First-principles data

With HSE06, we obtain for the neutral V_Os defect in B2 osmium monosilicide (32-atom cell) a mean density of states in a window of roughly ±0.4 eV centred on EF of 0.157 states/eV per atom.
Calculations on Co2ZrSi2 (I4/mmm, No. 139) with N12 yield a mean density of states in a window of roughly ±0.4 eV centred on EF of 0.592 states/eV per atom.
With r2SCAN+D3(BJ)-ATM, we obtain for the Ge_Si defect in SrIrSi (P213, No. 198) (1 in 8) a mean density of states in a window of roughly ±0.4 eV centred on EF of 0.554 states/eV per atom.
With r2SCAN+rVV10, we obtain for the As_Ti defect (next to 10 Pd and 4 Ti) in Ti3Pd5 (P4/mmm, No. 123) (8.33% As) a mean density of states in a window of roughly ±0.4 eV centred on EF of 0.760 states/eV per atom.
Calculations on FeCoNiAl (F-43m, No. 216) with MS1 yield a mean density of states in a window of roughly ±0.4 eV centred on EF of 0.645 states/eV per atom, a spin polarisation in the vicinity of the Fermi level of -53.71 % and a maximum site-projected spin moment of 3.014 μ_B.
Calculations on the Mo_Ta defect (15-fold site) in Ta3GaC (Cmcm, No. 63) (1 in 18) with r²SCAN yield a mean density of states in a window of roughly ±0.4 eV centred on EF of 0.363 states/eV per atom.
With HISS, we obtain for Zr2GaC (R-3m, No. 166) a mean density of states in a window of roughly ±0.4 eV centred on EF of 0.241 states/eV per atom.
Calculations on LaYRu4 (F-43m, No. 216) with r2SCAN+SOC yield a mean density of states in a window of roughly ±0.4 eV centred on EF of 1.246 states/eV per atom.
Calculations on the neutral P_Pt defect (site 3 of 3) in Pt8In2P (P4/mmm, No. 123) (33-atom cell) with r²SCAN yield a mean density of states in a window of roughly ±0.4 eV centred on EF of 0.331 states/eV per atom.
With N12, we obtain for a neutral La-on-Ir antisite in LaCoIrGe2 (I-4m2) (25-atom cell) a mean density of states in a window of roughly ±0.4 eV centred on EF of 0.663 states/eV per atom.
With mBEEF, we obtain for the Cl_Se defect (next to 5 Ag and 1 Te) in Ag4TeSe5 (I4/m, No. 87) (1 in 15) a mean density of states in a window of roughly ±0.4 eV centred on EF of 0.437 states/eV per atom.
Calculations on Nb3WSi2C6 (P3m1, No. 156) with r²SCAN yield a mean density of states in a window of roughly ±0.4 eV centred on EF of 0.407 states/eV per atom.
Calculations on TaNb4VC3 (P3m1, No. 156) with HSE06 yield a mean density of states in a window of roughly ±0.4 eV centred on EF of 0.279 states/eV per atom.
Calculations on the neutral Sn_Au defect (12-fold site) in Au7GaSn2Sb2 (I4/mmm, No. 139) (24-atom cell) with SOGGA yield a mean density of states in a window of roughly ±0.4 eV centred on EF of 0.474 states/eV per atom.
Calculations on the Ga_Al defect in Co3Al2Si (P4/mmm, No. 123) (1 in 8) with HSE06 yield a mean density of states in a window of roughly ±0.4 eV centred on EF of 0.247 states/eV per atom, a spin polarisation in the vicinity of the Fermi level of 9.65 %, a total magnetic moment per cell of 7.697 μ_B and a maximum site-projected spin moment of 0.896 μ_B.
Calculations on the neutral Cu_Au defect in AuCu3 (P63/mmc, No. 194) (24-atom cell) with PBEsol (remark: doubtful) yield a mean density of states in a window of roughly ±0.4 eV centred on EF of 0.333 states/eV per atom.